First-principles data

rev-vdW-DF2 gives the reaction Cu(P(CH3)3)(Cp)* → Cu(P(CH3)3)* + (Cp)* on Al-terminated θ-CuAl2(001) precovered with 6.6 CH3 per nm² (lateral cell area: 1.83 nm²) (remark: the saddle has no imaginary mode on a rigid slab; the surface itself rearranges; the layer rearranges into a higher form than its reference, and a lower one may exist) a length of the breaking Cu-C bond in the transition state of 2.63 Å, a q_Bader(ads) at the TS of -2.22 e and a zero-point vibrational energy correction to the forward reaction barrier of -0.03 eV.